Simulation summary

DFT (LDA) gives TaNbC2 [P-6m2] (+2.25% biaxial strain in the (10-10) plane) (remark: doubtful: it includes the strain energy of another functional's geometry) an E(ε) − E(0) of 34.19 meV/atom. PET-OMat-S+D3(BJ) (machine-learned potential) gives Zn₂GeHfO₆ [R3] (+1.6% (0001) biaxial strain) an E(ε) − E(0) of 6.327 meV/atom and a direction-averaged in-plane stress σip (positive for tension) of 5.784 GPa. MACE-MPA-0 (machine-learned potential) predicts that β-iron monoboride [Pnma] (-2% (001) biaxial strain) has an E(ε) − E(0) of 10.02 meV/atom and a direction-averaged in-plane stress σip (positive for tension) of -10.72 GPa. SevenNet-0 (machine-learned potential) predicts that Ba2CaTi3O9 [P4/mmm] (+1% biaxial strain in the (001) plane) has an E(ε) − E(0) of 2.500 meV/atom and a direction-averaged in-plane stress σip (positive for tension) of 3.102 GPa.